Computed values

We ran PBEsol on HSE06 geometries on Al on Si's site next to interstitial H in HfSiO4 (space group I41/amd) (charge +1, spin 1/2, about C1 symmetry, nucleus: Hf with 8 O at 2.05 to 2.31 Å, 2.2 Å from the atom with the most spin) (remark: the isotropic part lacks core polarization) and found that its ¹⁷⁷Hf isotropic hyperfine parameter a_iso is -9.29 MHz and its axial part (A∥ − A_iso)/2 of the ¹⁷⁷Hf hyperfine tensor is -0.39 MHz. When V_O-Ca_Hf in m-hafnium oxide (charge +1, spin 1/2, on the O site with 3 Hf at a mean 2.08 Å, about C1 symmetry, nucleus: Hf with 7 O at 2.04 to 2.23 Å, 2.23 Å from the atom with the most spin) is calculated with r2SCAN on HSE06 geometries (remark: this charge is never the stable one; the isotropic part lacks core polarization), the ¹⁷⁷Hf isotropic hyperfine parameter a_iso is -17.3 MHz and the axial part (A∥ − A_iso)/2 of the ¹⁷⁷Hf hyperfine tensor is -0.53 MHz. We ran HSE06 on W_Hf-Al_Zr in ordered Hf0.5Zr0.5O2 (space group Pc) (polar orthorhombic phase, Hf and Zr in alternate (001) planes, charge -1, spin 1, about C1 symmetry, nucleus: Hf with 7 O at 2.05 to 2.25 Å, 3.53 Å from the atom with the most spin) (remark: hardly checked against measurements for such a metal; the isotropic part lacks core polarization) and found that its ¹⁷⁷Hf isotropic hyperfine parameter a_iso is 4.73 MHz and its axial part (A∥ − A_iso)/2 of the ¹⁷⁷Hf hyperfine tensor is 0.31 MHz.